formula; symmetry; theory; result
La2 P4 Pd1 Pt3; P-4m2, #115; DFT-r2SCAN; "elastic constant (C11) 220 GPa; elastic constant (C12) 110 GPa; elastic constant (C13) 108 GPa; elastic constant (C33) 242 GPa; elastic constant (C44) 71.1 GPa; elastic constant (C66) 50.6 GPa"
Bi4 Ca12 N3 Se1; Im-3m, #229; r²SCAN+rVV10; states at Fermi level with spin-orbit coupling 0.16 per eV per atom
Cd1 Cs1 O9 P3; Pnma, #62; DFT-r2SCAN; mean electron effective mass 0.53 electron masses
TlCeCr2O8; C2/m; r²SCAN+U; "mean Bader basin volume (Tl) 30.3 Å³; mean Bader basin volume (Ce) 18.7 Å³; mean Bader basin volume (Cr) 7.4 Å³; mean Bader basin volume (O) 18.2 Å³"
Ir2 Ni1 Si2 Y1; Imma, #74; DFT-r2SCAN; "states at Fermi level with spin-orbit coupling 0.31 per eV per atom; cohesive energy with spin-orbit coupling 6.08 eV/atom"
As1 Cu1 F1 La1; P4/nmm, #129; DFT-r2SCAN; "states at the Fermi level per eV per atom of its element (La 5d) 0.033; states at the Fermi level per eV per atom of its element (La 4f) 0.017; states at the Fermi level per eV per atom of its element (Cu 3d) 0.026; states at the Fermi level per eV per atom of its element (As 4s) 0.00; states at the Fermi level per eV per atom of its element (As 4p) 0.053; states at the Fermi level per eV per atom of its element (F 2p) 0.001"
Au6 Pd1 Zn5; Cmmm, #65; DFT-r2SCAN; states at Fermi level with spin-orbit coupling 0.29 per eV per atom
ordered Hf0.5Ti0.5Fe; P4/mmm, #123; DFT-r2SCAN; "reflectance (450 nm) 58 %; reflectance (550 nm) 56 %; reflectance (633 nm) 57 %; reflectance (650 nm) 56 %"
ZrCoSi2; Immm; DFT-r2SCAN; "reflectance (450 nm) 47 %; reflectance (550 nm) 48 %; reflectance (633 nm) 47 %; reflectance (650 nm) 46 %"
Au2 Nb4 Ta3; C2/m, #12; DFT-r2SCAN; "elastic constant (C44) 76.1 GPa; elastic constant (C55) 73.3 GPa; elastic constant (C66) 68.2 GPa; elastic constant (C15) -9.5 GPa; elastic constant (C25) 5.4 GPa; elastic constant (C35) 10.8 GPa"
Br12 Ca1 Sn5; C2/m, #12; r²SCAN+rVV10; "energy above hull 42 meV/atom; cohesive energy 3.11 eV/atom; density 4.38 g/cm³; formation energy with spin-orbit coupling -1.024 eV/atom"
B2 Co5 Nb2 Zn1; P4/mbm, #127; DFT-r2SCAN; "mean Bader charge (Nb) 1.21 e; mean Bader charge (Co) -0.27 e; mean Bader charge (Zn) 0.07 e; mean Bader charge (B) -0.57 e"
Ga2 Hf2 Mg1; P4/mbm, #127; DFT-r2SCAN; "electrons per atom (filled shells, Hf 5d) 3.2; band centre from the Fermi level (filled shells, Hf 5d) -2.06 eV; electrons per atom (filled shells, Ga 4s) 1.1; band centre from the Fermi level (filled shells, Ga 4s) -7.11 eV; electrons per atom (filled shells, Ga 4p) 2.7; band centre from the Fermi level (filled shells, Ga 4p) -2.87 eV"
antiperovskite Ti3TlN; -; DFT-r2SCAN; states at the Fermi level 0.43 per eV per atom
Ag2 As1 Br6 K1; R3, #146; r²SCAN+rVV10; "nearest neighbours (As–Br) 2.60 Å; nearest neighbours (Ag–Br) 2.75 Å; nearest neighbours (K–Br) 3.16 Å"
RhPt3Ga; Cmcm; DFT-r2SCAN; "mean Bader basin volume (Rh) 14.2 Å³; mean Bader basin volume (Pt) 16.4 Å³; mean Bader basin volume (Ga) 10.3 Å³"
C17H16ClNO; P21, #4; r²SCAN+rVV10; "nearest neighbours (H–N) 1.02 Å; nearest neighbours (C–H) 1.08 Å; nearest neighbours (C–O) 1.24 Å; nearest neighbours (C–C) 1.34 Å; nearest neighbours (C–Cl) 1.74 Å"
Ac1 Cs2 Np1 Se4; P2/m, #10; r²SCAN+rVV10; "hole mass (along b) 0.31 m_e; hole mass (at 3° from the normal to the bc plane) 4.1 m_e; hole mass (at 3° from c) 13 m_e"
Ge2 Ir1 Rh1; Pmn21, #31; DFT-r2SCAN; "electrons per atom (filled shells, Rh 4d) 8.4; band centre from the Fermi level (filled shells, Rh 4d) -2.67 eV; electrons per atom (filled shells, Ir 5d) 8.1; band centre from the Fermi level (filled shells, Ir 5d) -2.96 eV; electrons per atom (filled shells, Ge 4s) 1.4; band centre from the Fermi level (filled shells, Ge 4s) -9.18 eV"
Al1 La2 Zn2; C2/m, #12; DFT-r2SCAN; "interband ε2 (3 eV) 9.8; interband ε2 (5 eV) 6.8"
La3YIn; Cmcm; DFT-r2SCAN; "states at the Fermi level per eV per atom of its element (La 5d) 1.44; states at the Fermi level per eV per atom of its element (La 4f) 0.16; states at the Fermi level per eV per atom of its element (Y 4d) 0.97; states at the Fermi level per eV per atom of its element (In 5s) 0.024; states at the Fermi level per eV per atom of its element (In 5p) 0.44"
MnCuGa; P-62m; DFT-r2SCAN; "electrons per atom (filled shells, Ga 4p) 2.8; band centre from the Fermi level (filled shells, Ga 4p) -3.75 eV"
Au1 Rb3 Te2; R-3c, #167; r²SCAN+rVV10; "hole mass (in the ab plane) 19 m_e; hole mass (along c) 3.5 m_e"
Cs1 Ir1 O8 P2; C2/m, #12; DFT-HSE06; computed least direct gap 1.55 eV
Ag1 Cl8 Co2 K3; P-3m1, #164; DFT-HSE06; sizes of the largest moments within atomic spheres (Co) 2.56 μB
HfAsP; P4/nmm; DFT-r2SCAN; volume 17.4 Å³ per atom
C13H20Br2N4Ni; P-1; r²SCAN+rVV10 shifted to the HSE06 gap; "refractive index at 589 nm (at 32° from b) 1.66; refractive index at 589 nm (at 46° from c) 1.73; refractive index at 589 nm (at 34° from a) 1.77"
CH3NdO7S; P41, #76; r²SCAN+rVV10; hydrostatic bulk modulus 45.6 GPa
C12H11N3O5; P21, #4; r²SCAN+rVV10; "electrons per atom (filled shells, N 2p) 3.2; band centre from the valence band top (filled shells, N 2p) -6.32 eV"
Ba4 Se3; R-3m, #166; r²SCAN+rVV10; electrons outside the atoms per formula unit 0.51
Cs1 Pt1 Sn2; Cmcm, #63; DFT-r2SCAN; resistivity times mean free path along worst axis 76.4 ×10⁻¹⁶ Ω m²
Br1 Cl1 O1 Pa1; R3m, #160; r²SCAN+rVV10; site moments (Pa) 0.65 μB